Computed values

| Formula | Space group | Case | Functional | Result |
|---|---|---|---|---|
| LiAlH4 | I41/a | (001) surface, 10.4 Å film | HSE06 | surface energy per unit area 0.12 J/m2 |
| tetragonal YLiF4(001) surface | - | 13.3 Å slab | vdW-DF-cx | valence band maximum below the vacuum level 8.68 eV |
| Zn4Ag3PdSr2 | P-4m2 | Hg_Zn (site 1 of 3), x_Hg = 12.5% | PBEsol | density of states within about 0.4 eV of the Fermi energy 0.457 states/eV per atom |
| Ca4Ag2AuBi | R-3m | - | PET-OMat-S (machine-learned potential) | bulk modulus B_0 37 GPa |